When the reaction Si2H6(g) → Si2H5* + H* (dissociative adsorption; Si2H5 goes to the Ge atom and H to the Si atom) at the two atoms of one dimer (bare Si and bare Ge) on clean Si0.75Ge0.25(001)-2×1, strained to the lattice of Si (−1.0%) (2.36 nm² cell) is calculated with rev-vdW-DF2//r2SCAN+rVV10 (remark: r2SCAN+rVV10 missed its lab check on barriers; one random arrangement of the alloy), the transition-state energy relative to the adsorbed state is 0.38 eV, the transition state energy with respect to the isolated reactants is -0.21 eV, the ΔE‡_rev is 1.64 eV and the Ea,overall (largest energy increase from any state to a later one) is 0.38 eV.